According to r²SCAN, the (110) surface of Gd3MgO [Pm-3m] has a surface energy γ of 0.99 J/m².
At the r2SCANh level, YIn(BO3)2 [R-3, #148] shows a formation enthalpy of -2.84 eV atom⁻¹.
According to r²SCAN, the (130) face of Y2Se [Cmcm, #63] has a workfunction of 3.15 eV.
According to r²SCAN, the (211) face of MgNi4Pt [F-43m, #216] has a surface energy γ of 1.84 J/m².
According to r²SCAN, TiRhAl5 [P4/mmm, #123] has a theoretical density of 4.25 g/cm3, a formation energy with respect to competing phases of 23 meV atom⁻¹, a cohesive energy Ec of 4.62 eV atom⁻¹ and a density of states at the Fermi level of 0.36 per eV per atom.
At the r2SCAN+rVV10 level, calcium-ferrite-type CaGa2O4 shows a lowest optical phonon frequency of 100 cm⁻¹, a max. Gamma-point phonon frequency (incl. LO/TO splitting) of 683 cm⁻¹, a total width Δω of the hyperbolic spectral ranges of 173 cm⁻¹ and a wavenumber of the lowest infrared-active vibration of 130 cm⁻¹.
According to evGW0 from r2SCAN, Mg2ZnO3 [P-3m1, #164] has a smallest direct gap from eigenvalue self-consistent GW0 of 6.40 eV.
According to r²SCAN, AgCd2AlTe4 [I-42m] has a net spin moment of 0.00 Bohr magnetons per atom.
According to GGA-PBEsol, the (10-2) face of InNb3O9 [P21, #4] has a surface energy γ of 0.71 J/m².
At the HSE level, Zn4TeSe2S [R3m] shows a net spin moment of 0.00 Bohr magnetons per atom.
According to r2SCAN+rVV10, Cu3GeSe4 [I-42m, #121] has a theoretical density of 5.79 g/cm3, a formation energy with respect to competing phases of -14 meV atom⁻¹, a cohesive energy Ec of 3.71 eV atom⁻¹ and a density of states at the Fermi level of 0.50 per eV per atom.
According to r2SCAN, with independent particles, Y2AuGa3 [P3m1] has an imaginary part of the film's refractive index at 193 nm of 2.16, a Re(ñ) of the film at 193 nm of 1.09 and a thickness for OD 3 at 193 nm of 52 nm.
At the r2SCAN+U level, the (10-17) face of NaBi2FeO6 [R3, #146] shows a surface energy γ of 0.69 J/m².
At the r²SCAN level, FeCoP [Pnma, #62] shows a V/N of 10.8 Å³ per atom.
According to r²SCAN, Li3BiS3 [P-31m, #162] has a theoretical density of 3.84 g/cm3, a formation energy with respect to competing phases of 53 meV atom⁻¹ and a cohesive energy Ec of 3.35 eV atom⁻¹.
At the Boltzmann equation in r2SCAN+rVV10 level, Ca2AsI [R-3m] shows an off-diagonal fraction κOD/κL at room temperature (BTE, r2SCAN) of 2.92 %, a highest-to-lowest directional ratio of lattice thermal conductivity κl at room temperature obtained by solving the BTE with r2SCAN force constants of 1.79, a κ_lat along the lowest-conductivity axis (T = 300 K, BTE, r²SCAN) of 1.60 W/m·K, an average phonon linewidth-to-frequency ratio at room temperature from the Boltzmann transport equation with r2SCAN of 1.99 % and an average lattice thermal conductivity at room temperature (r2SCAN+rVV10) of 2.45 W/m·K.
According to r²SCAN, the (10-1) surface of alpha-Mg2V2O7 [P21/c] has a surface energy γ of 0.70 J/m².
At the phonons alone in PBEsol, at 300 K level, Zr2TlC [P63/mmc] shows an electronic mean free path ℓ at room temperature of 16.0 nm.
According to HSE, Li6V2O7 [P-1] has a theoretical minimum direct band gap of 3.09 eV.
According to HSE, Y3In2Ga3O12 garnet has a theoretical minimum direct band gap of 4.57 eV, a theoretical density of 5.99 g/cm3 and a formation energy with respect to competing phases of -9 meV atom⁻¹. Experimentally, Y3In2Ga3O12 (Ia-3d) has a band gap of 4.96 eV (powder, Cr3+-doped phosphor host).
At the r2SCAN+rVV10 level, Ti3B3N [Cmcm, #63] shows a net spin moment of 0.00 Bohr magnetons per atom.
According to r2SCAN+U, CuMnVO4 [Cmcm, #63] has a maximum zone-center phonon frequency without the nonanalytic correction of 832 cm⁻¹, an IR intensity ratio I_max/ΣI of 28 %, an IR intensity of the strongest mode of 1398 km/mol per formula unit and a total integrated infrared absorption intensity per unit volume of 60.56 km/mol per Å³.
At the r2SCAN with the coupling to phonons level, Nb2Ru3Cd [P4/mmm, #123] shows a r2SCAN electronic specific heat coefficient γ, including any spin-orbit correction of 3.27 mJ/(mol K²).
According to r²SCAN, Ca4GeN4 [P21/c, #14] has a theoretical density of 3.47 g/cm3, a formation energy with respect to competing phases of -31 meV atom⁻¹ and a cohesive energy Ec of 4.48 eV atom⁻¹.